First-principles data

C7H4BClF3KO in P2_1/c by r²SCAN+rVV10 -> C44 3.1 GPa, C55 1.0 GPa, C66 10.4 GPa, C15 3.4 GPa, C25 -0.5 GPa, C35 -0.8 GPa
Y3Ti3Rh9Si2 in P-62m by r2SCAN -> density of states at the Fermi energy 0.31 per eV per atom
Ba4Zn3Ga2 in C2/m by r2SCAN -> C11 32.4 GPa, C12 14.9 GPa, C13 21.7 GPa, C22 60.1 GPa, C23 13.5 GPa, C33 35.7 GPa
FrAlS2 in C2/c by r²SCAN+rVV10 -> m_e* 0.30 mₑ
NiPdS2 in P-4m2 by r2SCAN -> lightness (L*) 74, colour parameter a* -1, colour coordinate b* 2, CIELAB chroma C* 2
NbP4O12 in C2/c by HSE06 -> size of the largest magnetic moment inside any niobium atomic sphere 0.49 μ_B
CrAu6Zn2 in P-1 by r2SCAN -> Bader volume averaged over Cr sites 11.4 Å³, Bader volume averaged over Au sites 19.0 Å³, Bader volume averaged over Zn sites 11.7 Å³
V3AsN in Cmcm by r2SCAN -> Bader volume averaged over V sites 10.1 Å³, Bader volume averaged over As sites 20.4 Å³, Bader volume averaged over N sites 9.8 Å³
La4Sb2AsSe in P2/m by r²SCAN+rVV10 -> V_zz(As) -1.08 ×10²¹ V/m², electric field gradient asymmetry η at the arsenic nucleus 0.92, magnitude of the As quadrupole coupling constant 8.11 MHz, max. NQR freq. (As) 4.59 MHz, V_zz(Se) -1.66 ×10²¹ V/m², electric field gradient asymmetry η at the selenium nucleus 0.83
NbIBr3 in Immm by r²SCAN+rVV10 -> m_h* (∥ a) 2.4 mₑ, c-axis hole effective mass 8.9 mₑ, m*_h,b 17 mₑ
SnIrS in P21/c by GW (G₀W₀@r²SCAN) -> computed E_g (direct) 1.23 eV, QP weight at the VBM 0.76, QP weight at the CBM 0.76, bandgap calculated with spin–orbit coupling (SOC) 0.57 eV, computed E_g^dir (with SOC) 1.09 eV
Mg15In in P-6m2 by r2SCAN -> shortest Mg–Mg distance 3.15 angstrom, Mg–In nearest-neighbor distance 3.16 angstrom